Calculated properties

[r²SCAN] non-crystalline In–Ga–Zn oxide with [In]:[Ga]:[Zn] = 1:4:1, H atom (neighbours Ga at 1.58 Å (which has 3 O), In at 2.41 Å (5 O); nearest O at 2.76 and 2.78 Å) at an O vacancy holding one H (charge +1; as H on metal; the missing O was bonded to 1 In, 2 Ga and 1 Zn; nearest metals Ga at 1.8 Å, In at 2.3 Å, Ga at 2.8 Å, Zn at 2.9 Å and Zn at 3.2 Å) (remark: such values missed their lab check, which had only other elements; a learned potential made the glass): nuclear quadrupole coupling constant C_Q of ²H = 0.068 MHz, ηQ = 0.16
[HSE06 on r2SCAN geometries] amorphous In-Ga-Zn oxide (In:Ga:Zn = 3:2:1), H atom (of a hydroxyl; nearest O at 0.996 and 1.68 Å; its O has Ga at 1.93 Å (which has 4 O), In at 2.15 Å (5 O), In at 2.52 Å (6 O)) at an O vacancy holding two H (charge +2; as one H on metal and a hydroxyl; the missing O was bonded to 3 In and 1 Ga; nearest metals In at 2.1 Å, In at 2.2 Å, Ga at 2.4 Å, In at 2.4 Å and Ga at 3.7 Å) (remark: such values missed their lab check, which had only other elements; a learned potential made the glass): nuclear quadrupole coupling constant C_Q of ²H = 0.200 MHz, ηQ = 0.05
[LAK on r2SCAN geometries] amorphous Ga-Zn mixed oxide with a molar Ga-to-Zn ratio of 1:5, H atom (neighbours Zn at 1.77 Å (which has 2 O), Zn at 1.80 Å (3 O); nearest O at 2.60 and 2.70 Å) at an O vacancy with one H 2.3 Å away (charge -1; as H on metal; the missing O was bonded to 1 Ga and 3 Zn; the metals nearest to the vacant site are Zn at 1.3 Å, Ga at 1.5 Å, Zn at 2.0 Å, Zn at 2.4 Å and Zn at 3.5 Å) (remark: such values missed their lab check, which had only other elements; a learned potential made the glass; metals trap two of the electrons, and in HSE06 such forms are almost never as stable as charge +1): nuclear quadrupole coupling constant C_Q of ²H = -0.030 MHz, ηQ = 0.64